Simulation summary

CdP<sub>2</sub> (Pna2<sub>1</sub>, No. 33), (0 1 0) surface plane, 5.5-Å-thick slab by r2SCAN meta-GGA → ionization potential 4.52 eV
Th<sub>2</sub>CeO<sub>6</sub> (Immm, No. 71), (0 0 1) surface plane, 17.5-Å-thick slab by PBEsol+U (remark: doubtful: it includes the strain energy of another functional's geometry) → surface energy 1.34 J/m2
FeB-type TiSi (Pnma) by r2SCAN meta-GGA → density of states within about 0.2 eV of the Fermi level 0.274 states/eV per atom
CsNiCl3-type CsCdBr<sub>3</sub>, (10-10) surface plane, 13.2-Å-thick slab by r2SCAN meta-GGA → electron affinity 2.36 eV
PtNi<sub>3</sub>Al<sub>4</sub> (P4/mmm, No. 123), (1 1 0) surface plane, 8.2-Å-thick slab by r2SCAN+rVV10 (remark: doubtful: it includes the strain energy of another functional's geometry) → surface energy 1.81 J/m2
ordered BiI<sub>0.5</sub>Br<sub>0.5</sub> (C2/m, No. 12) by PBE+D3+SOC (remark: doubtful: it includes the strain energy of another functional's geometry) → formation energy -0.67 eV/atom
ordered Sb<sub>2</sub>Se<sub>1.5</sub>Te<sub>1.5</sub> (C2/m, No. 12), (0 1 0) surface plane, 8.3-Å-thick slab by DFT (PBE) → electron affinity 3.99 eV
RhCo (P6<sub>3</sub>/mmc, No. 194) by MACE-MPA-0 (machine-learned potential) (remark: without LO-TO splitting) → highest zone-center phonon 238 cm-1
GeTe, two-dimensional crystal by HSE03 → electron affinity 3.31 eV
antifluorite Rb2S (Fm-3m), I substituting for S, 25% I by LAK (remark: doubtful) → net spin moment of the cell 0.000 μB, largest spin moment on one atom 0.000 μB
Cu3Au-type PtCu<sub>3</sub>, Pb substitutional on Pt, Pb doping level: 12.5% by DFT-LDA → density of states within about 0.4 eV of the Fermi level 0.294 states/eV per atom
LaTe<sub>3</sub> (Cmcm, No. 63), two-dimensional crystal, 1 layer thick by PBE+D3 (remark: doubtful: it includes the strain energy of another functional's geometry) → formation energy -1.00 eV/atom
Cs2AgAlCl6 (Fm-3m), neutral Ag vacancy, 40-atom cell, from the pure elements by PET-OMat-S (machine-learned potential) → formation energy 0.12 eV
Cd2HgS2Se (Cm), (010) surface, 4.1 Å film by DFT-LDA → electron affinity 4.23 eV
rocksalt RbBr, (1 1 0) surface plane, 9.9-Å-thick slab by r2SCAN meta-GGA → electron affinity 1.25 eV
ordered Al<sub>0.75</sub>Ga<sub>0.25</sub>Te<sub>0.75</sub>Se<sub>0.25</sub> (Immm, No. 71) by DFT (PBEsol) → formation energy -0.28 eV/atom
wurtzite MgS (P6<sub>3</sub>mc, No. 186), (10-10) surface plane, 13.9-Å-thick slab by LAK → surface energy 0.68 J/m2
FeCoNi<sub>2</sub> (Pmmm, No. 47) by DFT-LDA → density of states within about 0.2 eV of the Fermi level 1.004 states/eV per atom, mean Fermi velocity 2.636 10⁵ m/s, spin polarisation near the Fermi level -60.15 %, largest spin moment on one atom 2.448 μB
ordered Cd<sub>0.75</sub>Hg<sub>0.25</sub>S<sub>0.5</sub>Se<sub>0.5</sub> (Pmm2, No. 25), As substitutional on Se (next to 2 Cd and 2 Hg), substitution level 1/8 by DFT (PBE) → lattice constant a 4.275 Å, lattice constant b 8.550 Å, lattice constant c 6.145 Å, mean distance from the doped site to its 4 nearest neighbours 2.601 Å, change in volume per atom -0.206 %
Ga2Al2SbAs3 (P-4m2), Si substituting for Sb, 1 in 4 by DFT (PBEsol) → lattice constant a 4.064 Å, lattice constant c 11.66 Å, mean distance from the doped site to its 4 nearest neighbours 2.451 Å, change in volume per atom -1.559 %
MgTe, (11-20) surface slab, about 9 Å thick, with selenium in place of the outermost tellurium by HSE06 hybrid DFT → calculated smallest direct gap 3.524 eV
1T-NbS<sub>2</sub>, neutral S vacancy defect, 27-atom supercell at +1% equibiaxial strain parallel to (0001), Nb-rich growth conditions by PBE+D3(BJ) → formation energy 0.48 eV
ordered Cd<sub>0.5</sub>Zn<sub>0.5</sub>S<sub>0.5</sub>Se<sub>0.5</sub> (P3m1, No. 156), neutral S-on-Se antisite defect, 36-atom supercell, +1% in-plane biaxial strain, (0001)-oriented in the ordered crystal's frame, pure-element reservoirs by PBE+D3 (remark: doubtful: it includes the strain energy of another functional's geometry) → formation energy -0.14 eV
Co<sub>3</sub>Ge<sub>2</sub> (P-6m2, No. 187), (11-20) surface plane, 7.7-Å-thick slab by DFT (PBE) → work function 4.79 eV
ordered AlP<sub>0.5</sub>As<sub>0.5</sub> (R3m, No. 160), Ge substitutional on Al (next to 1 As and 3 P), substitution level 1/14 by r2SCAN meta-GGA → lattice constant a 3.955 Å, lattice constant c 19.31 Å, mean distance from the doped site to its 4 nearest neighbours 2.494 Å, change in volume per atom 0.733 %
ordered CdSe<sub>0.5</sub>Te<sub>0.5</sub> (R3m, No. 160), neutral Te vacancy defect, supercell size: 28 atoms, reference: pure elements by DFT (PBE) (remark: doubtful: it includes the strain energy of another functional's geometry) → formation energy 1.42 eV
ordered CdTe<sub>0.25</sub>Se<sub>0.75</sub> (P-43m, No. 215) by HSEsol (remark: doubtful: it includes the strain energy of another functional's geometry) → energy of mixing from CdTe and CdSe in the F-43m structure 11.96 meV/atom
In<sub>3</sub>Al<sub>2</sub>GaP<sub>3</sub>As<sub>3</sub> (Cm, No. 8), (0 1 0) surface plane, 18.4-Å-thick slab by DFT-LDA → electron affinity 4.27 eV
ordered CsCl<sub>0.5</sub>Br<sub>0.5</sub> (R-3m, No. 166), (10-10) surface plane, 8.9-Å-thick slab by DFT (PBE) → surface energy 0.22 J/m2
ordered InSe<sub>0.5</sub>S<sub>0.5</sub>, Cl substitutional on Se in a sheet, substitution level 1/9 by DFT (PBE) → substitution energy 0.43 eV
Ge3Si2 (P1), As substituting for Ge (site 2 of 6), 1 in 18 by r2SCAN meta-GGA (remark: doubtful: it includes the strain energy of another functional's geometry) → substitution energy 0.64 eV
SnPtS2SeTe (Pm) by PBE+D3(BJ) → lattice constant a 5.379 Å, lattice constant b 3.808 Å, lattice constant c 13.10 Å, density 7.235 g/cm³, mean distance to the nearest neighbour 2.544 Å, β of the conventional cell 90.28 °